First-principles data

1. A-type La2O3, Bi_La, charge +1, spin 1/2, about C3v symmetry, nucleus: La with 7 O at 2.35 to 2.74 Å, 3.58 Å from the atom with the most spin, mean of 3 alike: r²SCAN on HSE06 geometries (remark: this charge is never the stable one) Voronoi atomic spin population ρ -0.003 electrons
2. monoclinic HfO2 in #14, nearest-neighbor N_O–Nb_Hf pair, charge -1, spin 1/2, on the O site with 4 Hf at a mean 2.20 Å, about C1 symmetry, nucleus: Hf with 7 O at 2.05 to 2.25 Å, 3.44 Å from the atom with the most spin: DD-PBE0 on HSE06 geometries Voronoi atomic spin population ρ 0.004 electrons